First-principles data

[HSE06] InPrRa2Se5 (#36) (remark: without spin-orbit coupling): assured p-type complexity factor at the HSE06 level = 1.5, assured m*_DOS,h (HSE06) = 1.09 m_0, electron Fermi-surface complexity factor calculated with the HSE06 hybrid functional = 1, HSE06 electron effective mass along the lightest direction = 0.17 m_0, effective mass m* of electrons along the axis of largest mass from the HSE06 hybrid functional = 0.46 m_0, min[E_CB2(k) − E_CB1(k)] for k near the CBM (HSE06) = 0.67 eV
[HSE06] Cs2Se3Sn (#12): theoretical Eg (direct) = 2.78 eV